DFT results

- ZnIn₂TeSe₃ (space group P1, #1), point defect Mg_In, 1a site at (0.49, 0.52, 0.0): r²SCAN+rVV10 with HSE06 band edges (remark: further charges may be stable) trap level E_t − E_v (0/1-) 0.05 eV, trap depth E_c − E_t (0/1-) 1.61 eV
- ZnAl2Te4 (space group I-4), interstitial Te: r²SCAN+rVV10 with HSE06 band edges trap level E_t − E_v (1-/2-) 2.21 eV, trap depth E_c − E_t (1-/2-) 0.23 eV
- zinc oxide (ZnO), Znᵢ–N_O pair: PBE0 trap level E_t − E_v (2+/1+) 0.49 eV
- aluminum nitride (AlN), Vac_N–Ge_Al pair: r2SCAN (remark: Ge_Al–v_N(+4) may not be converged; at or just beyond a band edge in HSE06) trap level E_t − E_v (4+/3+) -0.79 eV